Simulation summary

InGaN2 (P-3m1) | DFT-r2SCAN | hole effective mass (harmonic mean over directions) 0.629 m_0
CaSn2S3 (I4/mmm) | TASK | hole effective mass (harmonic mean over directions) 0.119 m_0
Mg3V2O8 (Cmce) | DFT-PBEsol | hole effective mass (harmonic mean over directions) 3.567 m_0
CdBe3S3Te (R3m) | N12 | hole effective mass (harmonic mean over directions) 0.454 m_0 | isotropic shear modulus μ (Hill approximation) 40.19 GPa | Hill-averaged Young's modulus 101.8 GPa | c11 144.3 GPa | c12 55.75 GPa
CdGa2SiAs4 (I-42m) | r2SCAN-L | hole effective mass (harmonic mean over directions) 0.105 m_0
α-KrF2 (I4/mmm), at 1.5 GPa | rev-vdW-DF2 (remark: doubtful) | hole effective mass (harmonic mean over directions) 2.637 m_0
CaNiO2 (P4/mmm) | DFT-PBEsol | hole effective mass (harmonic mean over directions) 2.213 m_0 | maximum site-projected spin moment 1.353 Bohr magnetons
SnSe (I4/m), +0.8% biaxial strain in the (001) plane | DFT-r2SCAN | hole effective mass (harmonic mean over directions) 1.025 m_0; vs experiment: unstrained SnSe (orthorhombic, Pnma): hole mass 0.15 m_e (density-of-states)
HP2-SiS2 | TPSS (remark: doubtful) | hole effective mass (harmonic mean over directions) 1.667 m_0
Sn2GeS6 (R-3) | rev-vdW-DF2 | hole effective mass (harmonic mean over directions) 0.996 m_0
InTlF6 (R-3), on the lattice of InRhF6 | mBEEF (remark: doubtful) | hole effective mass (harmonic mean over directions) 2.101 m_0
Ga2ScAlO6 (C2/m), on the lattice of Lu2ScAlO6 | DFT-r2SCAN (remark: doubtful) | hole effective mass (harmonic mean over directions) 1.031 m_0
Cs2KAg3O6 (C2/m) | DFT-PBEsol (remark: doubtful) | hole effective mass (harmonic mean over directions) 1.915 m_0
C20H14S2 (P2_1/c) | r2SCAN+D3(BJ) | hole effective mass (harmonic mean over directions) 2.232 m_0
GaAl5B2N8 (P3m1) | DFT-PBEsol | hole effective mass (harmonic mean over directions) 0.837 m_0
moganite (SiO2), -1.6% biaxial strain in the (010) plane | DFT-PBEsol (remark: doubtful) | hole effective mass (harmonic mean over directions) 3.096 m_0
InAlBP3 (Imm2) | PBEsol+D3(BJ) | hole effective mass (harmonic mean over directions) 0.243 m_0
Ba2LaTaO6 (R-3), -1% biaxial strain in the (11-20) plane | DFT-r2SCAN (remark: doubtful: the cells may differ in a second way, such as a distortion that only some of them made, so their differences needn't come from the stated change) | hole effective mass (harmonic mean over directions) 1.571 m_0 | elastic strain energy 1.636 meV atom⁻¹ | mean biaxial stress (tension positive) -1.775 GPa
delafossite AgInO2, +1.2% shear strain between [11-20] and [0001] | DFT-r2SCAN (remark: doubtful) | hole effective mass (harmonic mean over directions) 1.198 m_0
C2H6Hg2O6S2 (C2/c), at 6 GPa | DFT (LDA) (remark: doubtful) | hole effective mass (harmonic mean over directions) 1.290 m_0
CBr3F3Ge (C2/m), at 2 GPa | optB88-vdW | hole effective mass (harmonic mean over directions) 1.686 m_0
Mg2Cd3S5 (I-4m2) | rSCAN | hole effective mass (harmonic mean over directions) 0.542 m_0
HfPtSSe3 (Pm) | LAK | hole effective mass (harmonic mean over directions) 0.624 m_0
KNaNb2O6 (Cm) | DFT-r2SCAN (remark: doubtful) | hole effective mass (harmonic mean over directions) 1.545 m_0
CBr2Se4 (Pna2_1), +0.75% uniaxial strain along [010] | rVV10 (remark: doubtful: it relaxed to a cell whose proportions differ from the given one's by over 8%) | hole effective mass (harmonic mean over directions) 3.048 m_0 | elastic strain energy 0.066 meV atom⁻¹ | σ (uniaxial, tension positive) 0.097 GPa
Na2PtS2 (Immm), -1.6% uniaxial strain along [010] | DFT-r2SCAN | hole effective mass (harmonic mean over directions) 1.121 m_0 | elastic strain energy 1.447 meV atom⁻¹ | σ (uniaxial, tension positive) -1.410 GPa
Tl2MnSiTe4 (I-42m) | DFT-PBEsol | hole effective mass (harmonic mean over directions) 0.525 m_0 | isotropic shear modulus μ (Hill approximation) 13.07 GPa | Hill-averaged Young's modulus 33.87 GPa | maximum site-projected spin moment 4.204 Bohr magnetons | Poisson's ratio (Voigt–Reuss–Hill average) 0.295 | longitudinal wave speed cL in a polycrystal 2.518 km s⁻¹
SiGe7 (P-4m2), at 6 GPa | DFT (LDA) (remark: doubtful: the gap is so narrow that the bands may be inverted) | hole effective mass (harmonic mean over directions) 0.090 m_0
TlAu2BiCl6 (R-3) | DFT-PBEsol (remark: doubtful: it relaxed to a cell whose proportions differ from the given one's by over 8%) | hole effective mass (harmonic mean over directions) 1.535 m_0
LiFeBr2I2 (C2), -0.75% biaxial strain in the (001) plane | DFT-HSE06 | hole effective mass (harmonic mean over directions) 2.333 m_0 | maximum site-projected spin moment 3.961 Bohr magnetons | elastic strain energy 0.130 meV atom⁻¹ | mean biaxial stress (tension positive) -0.080 GPa
Ge2S3Se (Pm) | revTPSS (remark: doubtful: the gap is so narrow that the bands may be inverted) | hole effective mass (harmonic mean over directions) 0.485 m_0
Hf2TiSiO8 (Cmm2), -3% biaxial strain in the (001) plane | DFT-PBEsol | hole effective mass (harmonic mean over directions) 2.065 m_0 | elastic strain energy 26.97 meV atom⁻¹ | mean biaxial stress (tension positive) -13.73 GPa